First-principles data

Compound  Case  Theory  Remark  Result
Al-doped rutile TiO$_2$ with 4 Al replacing Ti and 2 O vacancies per 16 formula units  lowest in energy of the arrangements tried, cell shape and volume relaxed  HSE06 on r²SCAN+rVV10 geometries  not checked against measurements  energy relative to 0.75 rutile TiO2 + 0.125 corundum Al2O3 140.5 meV per formula unit
Na$_2$Si$_2$O$_5$ with an amorphous structure  reaction Si-O + H2O → Si-OH + H-O of one molecule with one Si-O bond, at one 1.56 Å bond picked as typical, with the attacked Si bonded to 4 O, and the leaving O to 1 Si and 3 Na at angles of 112°, 113° and 144° to the bond, in the product  r²SCAN+rVV10  a learned potential made the glass; other bonds change too; the attacked bond doesn't fully break  Si(attacked)–O(leaving) distance 1.73 Å; Si–O distance (attacked atom to the molecule's O) 1.72 Å; d(O_molecule–H_transferred) 2.31 Å; internuclear distance r from the migrating H to the leaving-group O 1.00 Å
gaseous ZrF4(SMe2)  name: (dimethyl sulfide)tetrafluorozirconium  binary-encounter-Bethe (BEB) theory on Hartree-Fock orbitals with an ωB97M-V threshold  not checked against measurements; Hartree-Fock's electronic state may differ from DFT's  maximum total electron-impact ionization cross section 15.0 Å²; electron energy E$_{max}$ at peak ionization cross section 96 eV
reaction CN* → C* + N* on Si-terminated MnP-type RhSi(011) (axes b < a < c)  -  rev-vdW-DF2  the barrier may be too low, as DFT didn't follow the whole path  C–N distance in the transition state, breaking bond 2.20 Å; imaginary frequency of the transition state (magnitude, rigid slab) 179 cm^-1; net atomic Bader charges summed over the adsorbate in the transition state -1.91 e; ZPE(TS) − ZPE(reactant state) -0.06 eV
β-silicon nitride  Fe$_{\mathrm{Si}}$, spin magnetic moments of 5 and 4 μB in charge states -1 and -2, respectively  DD-r²SCAN  such values missed their lab check  lattice relaxation energy in charge state -1, starting from the relaxed structure of charge state -2 0.65 eV; Huang–Rhys factor in charge state -1, starting from the geometry of charge state -2 6.9; 1D effective phonon energy ħΩ, charge -1, -1/-2 CCD 84 meV; lattice relaxation energy in charge state -2, starting from the relaxed structure of charge state -1 0.63 eV; Huang–Rhys factor in charge state -2, starting from the geometry of charge state -1 6.9; 1D effective phonon energy ħΩ, charge -2, -1/-2 CCD 80 meV
an isolated pair of neutral O and Sb atoms  lowest electronic state found, head-on collision, by centre-of-mass energy  scalar-relativistic MP2  not checked against measurements  apsis of the collision at 1 eV 1.445 Å; apsis of the collision at 3 eV 1.402 Å; apsis of the collision at 10 eV 1.299 Å; apsis of the collision at 30 eV 1.146 Å; apsis of the collision at 100 eV 0.918 Å; apsis of the collision at 300 eV 0.685 Å
isolated neutral F–Sr atom pair  lowest-energy state found, with respect to the isolated atoms  scalar-relativistic MP2  not checked against measurements  two-body interaction energy at 0.15 Å separation 11266.4 eV; two-body interaction energy at 0.2 Å separation 6608.9 eV; two-body interaction energy at 0.25 Å separation 4195.2 eV; two-body interaction energy at 0.3 Å separation 2757.3 eV; two-body interaction energy at 0.35 Å separation 1877.3 eV; two-body interaction energy at 0.4 Å separation 1322.9 eV
reaction cyclo[C(CH3)(O)CHCHCHCH]* → (MeCp)* + O* on Ir(211)  -  harmonic transition-state theory on r²SCAN+rVV10//rev-vdW-DF2  the same calculation in rev-vdW-DF2 missed its lab check on barriers  log10 of the forward rate constant in s⁻¹ at 200 °C 1.3; log10 of the forward rate constant in s⁻¹ at 300 °C 3.4; log10 of the forward rate constant in s⁻¹ at 400 °C 4.9; base-10 logarithm of the per-site reverse rate constant in s⁻¹ at 300 °C and unit coverages -5.7
the gas-phase dissociative ionization e⁻ + ZnMe(GeH3) → ZnMe⁺ + GeH3 + 2 e⁻  -  B2GP-PLYP-D3(BJ)//ωB97X-D3(BJ)  not checked against measurements  thermochemical reaction threshold ΔE(0 K) 10.15 eV
reduced-density amorphous InGaZnO$_4$ (ρ = 5.53 g cm⁻³)  O atom (neighbours Ga at 1.82 Å (which has 4 O), Ga at 1.89 Å (3 O), In at 2.06 Å (5 O); 3.01 Å from the defect) at an O vacancy (charge 0; the missing O was bonded to 2 In, 1 Ga and 1 Zn; nearest metals Ga at 1.4 Å, Zn at 1.6 Å, In at 2.5 Å, In at 2.9 Å and Ga at 3.1 Å)  r²SCAN  not checked against measurements; a learned potential made the glass; with the core hole its sign may differ  initial-state O 1s core-level binding energy shift relative to the O average in the defect-free film 0.46 eV; O 1s binding energy shift in the initial-state approximation, relative to the same atom without the defect -0.39 eV
H interstitial in amorphous In-Zn-O (In:Zn = 1:3)  N = 153 atoms, sample 7, E$_F$ − E$_{CBM}$ = 0, with respect to ½H$_2$  r²SCAN  a learned potential made the glass; the activation energy is too high, to judge by measurements  formation plus migration energy for long-range diffusion, from the lowest-energy site, charge state +1 -0.21 eV
missing O atom with H added, near the boundary of amorphous Al$_2$O$_3$ on amorphous SiO$_2$  0.6 angstroms inside the Al$_2$O$_3$ (amorphous) from interface 1  TASK  one site in one model; shallow levels aren't counted; the passivant doesn't stay bonded at the defect; includes a wider rearrangement of the stack; its depth differs with its charge  equilibrium trap charge state with E$_F$ at E$_v$ of a-Al$_2$O$_3$ 3 e; equilibrium defect charge in the n-type limit, E$_F$ = E$_C$ of amorphous Al$_2$O$_3$ -1 e
Si(111), with one F on each top Si atom  etch step (*Si)3Si• + CCl4(g) → (*Si)3SiCl + CCl3(g) (the dangling bond taking Cl from CCl4), 1.15 nm² cell  r²SCAN+rVV10  -  ZPE correction to E$_{ads}$ before reaction 0.02 eV; reaction ZPE change, ΔZPE_rxn (separated products minus separated reactants) -0.01 eV
calcium-doped Hf$_{0.5}$Zr$_{0.5}$O$_2$ in the polar Pca2_1 phase, Ca on 6.25% of cation sites with compensating V_O on 3.12% of O sites  zero pressure, single Hf$_{15}$Zr$_{15}$Ca$_2$O$_{62}$ SQS realization, lowest switching path found with all atoms free to move independently, 32 f.u.  LDA  not checked against measurements  activation barrier for ferroelectric switching 27.0 meV per formula unit
Bi_5/W$_2$N(001), tetragonal β-Mo$_2$N prototype, unterminated  lowest total energy among the structures sampled, no cluster-surface reaction  r²SCAN+rVV10  this method missed its lab check; a much lower form may have been missed; the slab's magnetism may be an artefact; the surface is metastable, as it has a lower form  E$_b$/n relative to isolated adatoms (positive = attractive) -0.51 eV; average energy per atom needed to remove all atoms of the cluster from the surface to vacuum as free atoms 4.07 eV
Cr3Si-type triniobium aluminide  cell and coordinates from the r²SCAN meta-GGA  GGA-PBEsol  the lattice has imaginary phonons at 295 K in one or more functionals  ρλ at constant λ 7.58 ×10⁻¹⁶ Ω m²
Si dangling bond back-bonded to three Si atoms near the HfSiO$_4$/Si(001) interface  0.5 Å into the Si from interface 2, the lower (001) face of Si against HfSiO4, total charge 0, reaction: Si• + H2 → Si-H + H  RPBE + transition-state theory with a kT/h prefactor  one path at one site in one model; the released atom ends up bonded, not free; an end point may not be fully relaxed; more than one step, with one saddle converged; the same calculation in HSE06 missed its lab check  order of magnitude, log10(k/s⁻¹), of the forward rate with zero-point vibrational energy correction at 125 °C 0.7; order of magnitude, log10(k/s⁻¹), of the forward rate with zero-point vibrational energy correction at 400 °C 5.9
amorphous SiO$_2$ with 4.1 OH/nm²  reaction O-[C4H12NSi]* + Hf(MeCp)2Me(OMe) → O-Hf(MeCp)2(OMe)* + [C4H12NSi]Me (Hf(MeCp)2Me(OMe) = methoxo(methyl)bis(methylcyclopentadienyl)hafnium) at a full inhibitor layer of bis(dimethylamino)dimethylsilane (bound by SiMe2(NMe2)2 + H* → SiC4H12N* + C2H7N; 2.1 per nm²), less one molecule per cell,, A = 1.45 nm² per cell  r²SCAN+rVV10  not checked against measurements; a higher saddle may lie on the way; from a constrained structure, not a true saddle; one patch of a glass that a learned potential made; the reference layer relaxed to a lower form; the slab has a lower form  ΔE$_{TS}$ (vs. separated reactants) 2.02 eV; energy barrier with respect to the adsorbed state 2.95 eV
gas-phase formation of MoH(O)$_2$I and SiI(CH$_3$)$_3$ from MoO$_2$I$_2$ and SiH(CH$_3$)$_3$ via ligand exchange  -  PW6B95-D3(BJ)//ωB97X-D3(BJ)  not checked against measurements  H(products) − H(reactants) at 298 K 39.4 kJ mol⁻¹
Ta on W's site beside an adatom of H in free-standing monolayer 2H-WS2  -  HSE06  the same atoms are lower as another defect; not checked against measurements  formation energy when neutral (from bcc Ta, H2 gas and bcc W) -0.31 eV
CH adlayer on the Si-terminated C54 TiSi$_2$(111) surface  in-plane cell area 1.36 nm²  r²SCAN+rVV10//rev-vdW-DF2  not checked against measurements; the surface itself rearranges; at best metastable in rev-vdW-DF2  average formation energy per adsorbate with respect to CH$_4$ and H$_2$ gases, 12.5 adsorbates/nm² 1.78 eV
amorphous In-Ga-Zn oxide (In:Ga:Zn = 1:2:1)  O atom (bonded to 1 In and 2 Ga; 3.60 Å from the defect) at an O vacancy holding one H (charge -1; as H on metal; the missing O was bonded to 1 In, 1 Ga and 1 Zn; nearest metals In at 2.0 Å, Zn at 2.1 Å, Ga at 2.6 Å, Ga at 3.2 Å and Zn at 3.5 Å)  r²SCAN  such values missed their lab check; a learned potential made the glass; metals trap two of the electrons, and in HSE06 such forms are almost never as stable as charge +1; includes a lasting rearrangement of the glass  ¹⁷O NMR quadrupolar coupling parameter C_Q 5.68 MHz; electric-field-gradient (EFG) asymmetry η 0.80
Ba-doped m-ZrO$_2$ (P21/c), 6.25 cat% Ba, with 3.12% compensating O vacancies  unstressed, disorder represented by a single Zr$_{30}$Ba$_2$O$_{62}$ quasirandom cell  r²SCAN+rVV10  not checked against measurements  shortest axis of the pseudocubic unit cell 5.109 Å; median of the three pseudocubic lattice parameters 5.293 Å; max(a$_{pc}$, b$_{pc}$, c$_{pc}$) 5.296 Å
amorphous GaF3  reaction Ga* + F* + Hacac(g) → Ga(acac)* + HF(g) at a top Ga atom (originally bonded to 5 F), 1.39 nm² cell  ωB97M-V//r²SCAN+rVV10  not checked against measurements; one site of one small amorphous model  reaction energy of the ligand uptake step -1.04 eV
a Si dangling bond (backed by three C) with added H near the interface of SiO2 on 4H-SiC(1-100)  0.4 Å into the 4H-SiC from interface 2  TASK  one site in one model; shallow levels aren't counted; a lower structure may be missing  energetically favored charge state across the whole 4H-SiC bandgap 0.00 e
amorphous 1:4:1 indium-gallium-zinc oxide  14 non-hydroxyl O atoms (those within 4 Å of the defect) at interstitial H (charge -1; as a hydroxyl; nearest metals Ga at 2.4 Å, Ga at 2.4 Å, Ga at 2.4 Å, Ga at 2.5 Å and Ga at 2.8 Å)  r²SCAN  not checked against measurements; a learned potential made the glass; it may ionize in a larger cell; metals trap two of the electrons, and in HSE06 such forms are almost never as stable as charge +1; without the cell's charged background, about 0.2 eV higher per unit of positive charge  mean initial-state O 1s core-level shift (CLS) in binding energy vs. the same atoms without the defect -0.07 eV
amorphous In-Ga oxide (In:Ga = 2:1)  O atom (bonded to 2 In and 1 Ga; 3.44 Å from the defect) at interstitial H (charge +1; as a hydroxyl; nearest metals Ga at 2.4 Å, In at 2.4 Å, Ga at 2.6 Å, Ga at 2.6 Å and In at 2.8 Å)  r²SCAN  such values missed their lab check; a learned potential made the glass; includes a lasting rearrangement of the glass  ¹⁷O NMR quadrupolar coupling parameter C_Q 3.89 MHz; electric-field-gradient (EFG) asymmetry η 0.67
ZrO$_2$:(Ta,N) in the polar Pca2₁ phase, 3.12% cation-site Ta and 1.56% anion-site N  unstressed, disorder represented by a single Zr$_{31}$TaO$_{63}$N quasirandom cell  r²SCAN+rVV10  -  average volume per cation 33.83 Å3; average polar distortion amplitude per anion, measured from the fluorite positions 0.287 Å
the reaction Si(CH3)3* → Si(CH3)2* + CH3* on Mo(110)  -  harmonic transition-state theory on r²SCAN+rVV10//rev-vdW-DF2  the same calculation in rev-vdW-DF2 missed its lab check on barriers  log10 of the forward rate constant in s⁻¹ at 200 °C 7.8; log10 of the forward rate constant in s⁻¹ at 300 °C 8.7; log10 of the forward rate constant in s⁻¹ at 400 °C 9.3; base-10 logarithm of the per-site reverse rate constant in s⁻¹ at 300 °C and unit coverages 4.0
4H-silicon carbide  (P$_{\mathrm{Si}}$ + H$_{\mathrm{i}}$) complex, 4H polytype, charge +1, spin 1/2, on the hexagonal site of Si, about C3v symmetry, nucleus: C with 1 H at 1.09 Å and 3 Si at 1.86 Å, 2.84 Å from the atom with the most spin  r²SCAN on HSE06 geometries  this charge is never the stable one  spin-up minus spin-down electron count in the atom's Voronoi cell 0.047 electrons
hydroxylated monoclinic HfO$_2$(-111) surface (2.3 terminal OH/nm², 2.3 bridging OH/nm²)  C atom (in C7H9Ru; bonded to 3 H and C) of the adsorbed product of the step O-H* + Ru(EtCp)(dmpd) → O-Ru(EtCp)* + Hdmpd (dmpd = 2,4-dimethylpentadienyl), areal coverage of 0.76 per square nanometer  PBEsol ΔSCF on r²SCAN+rVV10 geometries  its lab check passed, but had no case like this; the product may have lower forms  C 1s XPS peak position on a binding-energy scale zeroed at the adsorbate-free surface's vacuum level and calibrated with one measured line 289.73 eV
freestanding (001)-oriented Hf$_{0.5}$Zr$_{0.5}$O$_2$ thin film 4 cation layers thick, cut from the ferroelectric orthorhombic Pca2_1 phase  polar c axis, alternating Hf and Zr planes, 2 H$_2$O adsorbed on each surface per 26 Å² cell, surfaces labeled by the as-cut polarization  r²SCAN+rVV10  not checked against measurements; the film left that phase as it relaxed, and what it became depends on the search  ⟨d$_M$–O⟩ for μ_3-O at the negative polar surface 2.09 Å; Bader charge averaged over O atoms bound to 3 cations on the face with negative polarization charge -1.30 e; mean metal–OH distance for OH bonded to 2 metal atoms at the negative polar face 2.19 Å; average QTAIM charge of OH with 2 cation neighbors at the surface with negative polarization charge -0.70 e